the reaction SiH2I2* → SiHI2* + H* on Si-terminated tetragonal WSi2(112) precovered with 6.4 CH per nm², 1.24 nm² cell
functional: harmonic transition-state theory on optB88-vdW//rev-vdW-DF2
remark: the same calculation in rev-vdW-DF2 missed its lab check on clean surfaces' barriers; the surface itself rearranges; the layer rearranges into a higher form than its reference, and a lower one may exist; the saddle is mainly another motion than the bond's breaking
lg(k_fwd/s⁻¹) at 200 °C: 5.6
lg(k_fwd/s⁻¹) at 300 °C: 6.7
lg(k_fwd/s⁻¹) at 400 °C: 7.5
log₁₀(k_−1/s⁻¹), reverse step, per site with θ = 1 for each reacting adsorbate, T = 300 °C: -1.3

reaction Si₂H₆* → 2 SiH₃* on Ni/Si-terminated NiSi(111) precovered with 1.7 CH₂CHCH₂ per nm², lateral cell area: 1.16 nm²
functional: harmonic transition-state theory on r2SCAN+rVV10//rev-vdW-DF2
remark: the same calculation in rev-vdW-DF2 missed its lab check on clean surfaces' barriers; an adsorbed state may be short-lived; it may split as it lands; the saddle has no imaginary mode on a rigid slab; the surface itself rearranges; an earlier saddle may be higher
lg(k_fwd/s⁻¹) at 200 °C: 10.5
lg(k_fwd/s⁻¹) at 300 °C: 10.5
lg(k_fwd/s⁻¹) at 400 °C: 10.5